DFT (LDA) predicts that monoclinic NSSe$_2$Tl$_3$ [Cm, no. 8] (remark: doubtful: it relaxed to a cell whose proportions differ from the given one's by over 8%) has a Tl$_3$NSe$_3$–Tl$_3$NS$_3$ mixing energy (R3m endmembers as reference) of -6.511 meV atom⁻¹.